## Sc2MgGe2 (P4/mbm)
r2SCAN results
ΔHf: -0.77 eV per atom

## Mg4In5Sn2 (P2/m)
r2SCAN results
unscreened Drude plasma frequency ħω_p: 6.68 eV
lowest unscreened intraband plasma energy over electric-field directions: 6.17 eV
lowest-energy plasmon: 11.91 eV
localised surface plasmon Q factor (−ε1/ε2) for 633 nm light: 1.8
solar energy absorption of an opaque layer: 15 %
luminous transmittance T_lum for a 10 nm thin film: 19 %

## Cu3Si2 (R-3m)
r2SCAN results
bulk elastic modulus: 141 GPa

## C8H14O2N2 (P-1)
r2SCAN+rVV10 results
N 2p electron count per atom (filled states): 3.8
occupied N 2p band centre relative to the VBM: -5.15 eV

## Rb3BaPu2O9 (Cm)
r2SCAN+U results
μ_0M_s: 0.044 T

## VNiPd14 (P4/mmm)
r2SCAN results
Fermi-level DOS projected onto V 3d orbitals (per eV per V atom): 1.49
Fermi-level DOS projected onto Ni 3d orbitals (per eV per Ni atom): 1.28
Fermi-level DOS projected onto Pd 4d orbitals (per eV per Pd atom): 0.98

## YCu6O8 (Fm-3m)
r2SCAN results
imaginary part of the interband dielectric function at 3 eV: 4.4
imaginary part of the interband dielectric function at 5 eV: 2.7

## Al2(HPO3)3·4H2O (P2_1)
r2SCAN results
mean Bader basin volume V_Bader of Al: 3.2 Å3
mean Bader basin volume V_Bader of H: 4.1 Å3
mean Bader basin volume V_Bader of P: 3.6 Å3
mean Bader basin volume V_Bader of O: 16.1 Å3

## K2Y2HfTe6 (C2/m)
r2SCAN+rVV10 results
cell volume per atom: 36.1 A^3/atom

## Ba2TiMoO6 (I4/mmm)
HSE06 results
theoretical minimum direct band gap: 0.56 eV

## Hf5Ru4Ag (P4/mmm)
r2SCAN results
average Hf Bader charge: 1.54 e
average Ru Bader charge: -1.63 e
average Ag Bader charge: -1.18 e

## HfCr3Ge2 (P6_3/mmc)
r2SCAN results
EFG Vzz (Hf): -12.2 ×10²¹ V/m²
electric field gradient asymmetry η at the hafnium nucleus: 0.00
magnitude of e²qQ/h at the Hf site: 997 MHz
highest NQR transition frequency for Hf: 214 MHz
EFG Vzz (Ge): 4.96 ×10²¹ V/m²
electric field gradient asymmetry η at the germanium nucleus: 0.00

## C9H6S2 (P-1)
r2SCAN+rVV10 results
effective mass mn* for electrons 8° away from [11−1]: 2.1 m_0
effective mass mn* for electrons 13° away from [1−10]: 3.4 m_0
electron effective mass in a direction tilted 21 degrees from the c axis: 13 m_0

## Ca2AuZn3 (Cm)
r2SCAN results
nearest-neighbour spacing d(Zn–Zn): 2.59 angstrom
nearest-neighbour bond length d(Au–Zn): 2.65 angstrom
nearest-neighbour bond length d(Ca–Au): 3.08 angstrom
nearest-neighbour bond length d(Ca–Zn): 3.11 angstrom

## Ag2Bi2O2SeS (P4mm)
HSE06 results
theoretical minimum direct band gap: 1.50 eV
theoretical Eg^SOC: 0.92 eV
theoretical spin-orbit-corrected direct band-gap energy: 1.17 eV

## CoAs2O4 (P42/m)
r2SCAN+U results
m* of holes parallel to the (001) plane: 18 m_0
c-axis hole mass mh,c: 10 m_0